First-principles data

We ran EAM (force field) on hcp magnesium metal in P6_3/mmc (uniaxial strain ∥ [11-20]: +0.75%) and found that its minimum optical phonon frequency ω_min at the Γ point (imaginary modes negative) is 130.3 cm⁻¹.
When a sheet of Sb2Te3 is calculated with PET-OMat-S (machine-learned potential), the minimum optical phonon frequency ω_min at the Γ point (imaginary modes negative) is 44.56 cm⁻¹.
When GeSb2S4 in I-4m2 is calculated with MACE-MPA-0 (machine-learned potential), the minimum optical phonon frequency ω_min at the Γ point (imaginary modes negative) is -174.1 cm⁻¹.
We ran RPBE on Mn2PtNi in Pmmm (remark: doubtful) and found that its minimum optical phonon frequency ω_min at the Γ point (imaginary modes negative) is 106.6 cm⁻¹.
When Ag3P in P63/mmc is calculated with SevenNet-l3i5 (machine-learned potential), the minimum optical phonon frequency ω_min at the Γ point (imaginary modes negative) is -93.97 cm⁻¹.
We ran GFN1-xTB (tight binding) on Al6P5As in P3m1 and found that its minimum optical phonon frequency ω_min at the Γ point (imaginary modes negative) is 47.29 cm⁻¹.
When zirconium silicon sulfide in P4/nmm (+1% (001) biaxial strain, out-of-plane dimension fixed) is calculated with LDA, the minimum optical phonon frequency ω_min at the Γ point (imaginary modes negative) is 132.5 cm⁻¹.
When ordered In0.4Al0.6P in Imm2 is calculated with PBEsol, the minimum optical phonon frequency ω_min at the Γ point (imaginary modes negative) is 60.88 cm⁻¹.
We ran GFN1-xTB (tight binding) on ordered InP0.4As0.6 in Imm2 (ε_biax = +1% in the (010) plane) and found that its minimum optical phonon frequency ω_min at the Γ point (imaginary modes negative) is 20.08 cm⁻¹.
We ran PW91 on D03 Fe3Ga and found that its minimum optical phonon frequency ω_min at the Γ point (imaginary modes negative) is 198.6 cm⁻¹.
When Na2La2Si3O10 in I4/mmm is calculated with PBEsol, the minimum optical phonon frequency ω_min at the Γ point (imaginary modes negative) is 85.34 cm⁻¹.
We ran PBEsol on RuNiSi2 in P2_1 (uniaxial strain ∥ [001]: -3%) and found that its minimum optical phonon frequency ω_min at the Γ point (imaginary modes negative) is 139.1 cm⁻¹.